With HSE06@PBE, we obtain for the (001) surface plane of CdSb-type ZnAs (t_film = 11.5 Å) an E_vac − E_CBM of 3.95 eV. With DFT (LDA), we obtain for the (010) surface plane of ordered Mg0.5Zn0.5O in #26 (t_film = 16.8 Å) an E_vac − E_CBM of 3.68 eV. In the lab, HfO2 (phase not stated) shows an electron affinity of 2.7 eV. With DFT-PBE, we obtain for the (110) surface of rutile HfO2 in P42/mnm (10.4 Å film) an E_vac − E_CBM of 4.17 eV. Calculations on the (10-10) surface of 2H-SiC in P63mc (8.0 Å film, hydrogen-capped) with HSE06@PBE yield an E_vac − E_CBM of 1.62 eV. Calculations on the (010) surface plane of AlSc2YN4 in #8 (t_film = 4.7 Å) with hybrid DFT (HSE06) (remark: doubtful: the step to a band edge, which was taken from another method's bands, may not hold here) yield an E_vac − E_CBM of 3.40 eV. With DFT-PBE, we obtain for the (100) surface plane of ordered Hf0.5Ti0.5O2 in #12 (t_film = 15.4 Å) an E_vac − E_CBM of 3.83 eV. With r2SCAN+D3(BJ)-ATM, we obtain for a freestanding sheet of SbRhS4 an E_vac − E_CBM of 5.56 eV. With DFT (LDA), we obtain for a sheet of HfSn2S4Se2 in Cm (2 layers) (remark: doubtful) an E_vac − E_CBM of 6.12 eV. In experiments on GaN (wurtzite, P63mc), the electron affinity is 4.2 eV. Calculations on the (110) surface of zinc-blende GaN in F-43m (6.4 Å film) with PBEsol+D3 yield an E_vac − E_CBM of 4.05 eV. With DFT (LDA), we obtain for a freestanding sheet of ordered SnPtS3.5Se0.5 in #8 (2 ML) (remark: doubtful) an E_vac − E_CBM of 5.28 eV. Calculations on the (11-20) surface plane of AlInO3 in #161 (t_film = 5.2 Å) with vdW-DF-cx yield an E_vac − E_CBM of 4.83 eV. With PBE+D3, we obtain for the (10-10) surface plane of wurtzite AlP in #186 (t_film = 16.7 Å) an E_vac − E_CBM of 3.84 eV. Calculations on the (11-20) surface plane of ordered Mg0.5Zn0.5S0.5Se0.5 in #156 (t_film = 8.1 Å) with DFT-PBE yield an E_vac − E_CBM of 3.57 eV. Calculations on the (110) surface plane of HfSiO4 in #141 (t_film = 9.3 Å) with DFT-PBE yield an E_vac − E_CBM of 3.37 eV. Calculations on the (010) surface plane of In3PAsSb in #44 (t_film = 6.6 Å) with TPSS yield an E_vac − E_CBM of 4.43 eV. Calculations on the (11-20) surface plane of Si5CGe4 in #160 (t_film = 3.8 Å) with DFT-PBEsol yield an E_vac − E_CBM of 4.50 eV. With LAK, we obtain for the (110) surface of LiH in Fm-3m (9.9 Å film) an E_vac − E_CBM of 0.88 eV. Calculations on the (001) surface plane of SnZnO3 in #12 (t_film = 17.7 Å) with DFT-PBEsol yield an E_vac − E_CBM of 6.41 eV. With hybrid DFT (HSE06), we obtain for Sn substituting for Sb in a sheet of MnSb2F12 (25% Sn) (remark: doubtful) an E_vac − E_CBM of 9.05 eV. With DFT-PBE, we obtain for the (010) surface plane of V2CaO6 in #12 (t_film = 5.5 Å) an E_vac − E_CBM of 4.69 eV. With rev-vdW-DF2, we obtain for a freestanding sheet of ordered GaSe0.5S0.5 in #160 (2 ML) (remark: doubtful) an E_vac − E_CBM of 4.12 eV. With HSE06@PBE, we obtain for the (010) surface plane of ordered ZnS0.5Se0.25Te0.25 in #8 (t_film = 8.1 Å) an E_vac − E_CBM of 3.43 eV. In experiments on AlN (P63mc), the electron affinity is 1.9 eV. With HSE06@PBE, we obtain for the (10-10) surface plane of wurtzite AlN (t_film = 8.1 Å) an E_vac − E_CBM of 2.73 eV. With DFT (r2SCAN), we obtain for a freestanding sheet of ordered HfSSe0.5Te0.5 in #6 (2 ML) an E_vac − E_CBM of 4.90 eV. As measured, TiO2 (rutile, P42/mnm) has an electron affinity of 4 eV (single crystal, vacuum-reduced n-type, derived using Au work function 4.9 eV, Au Schottky barrier height). With DFT-PBEsol, we obtain for the (110) surface plane of rutile TiO2 (t_film = 9.7 Å) an E_vac − E_CBM of 6.02 eV. With DFT (LDA), we obtain for a freestanding sheet of bulk Janus 3R-MoSSe (3 ML) (remark: doubtful) an E_vac − E_CBM of 5.63 eV. Measurements on the (10-10) surface of ZnO (P63mc) find an electron affinity of 4.6 eV (single crystal, (10-10) face, sputtered and annealed, extrapolated to time zero after annealing, ARUPS). Calculations on the (10-10) surface plane of B4 ZnO (t_film = 11.2 Å) with DFT-PBEsol yield an E_vac − E_CBM of 5.00 eV. Calculations on the (010) surface of TlSbSn2O6 in Amm2 (8.6 Å film) with optB88-vdW yield an E_vac − E_CBM of 3.88 eV. Calculations on the (10-10) surface of wurtzite SiGe in P63mc (13.6 Å film, hydrogen-capped) with DFT (r2SCAN) yield an E_vac − E_CBM of 3.51 eV. With optB86b-vdW, we obtain for a sheet of Ga2TeSe in P-3m1 (2 layers) an E_vac − E_CBM of 4.51 eV. Calculations on the (0001) surface of ilmenite CdSnO3 in R-3 (20.0 Å film) with vdW-DF2 yield an E_vac − E_CBM of 5.27 eV. Calculations on the (111) surface plane of vacancy-ordered double perovskite Cs2TeCl6 in #225 (t_film = 6.0 Å) with DFT-PBE yield an E_vac − E_CBM of 3.52 eV.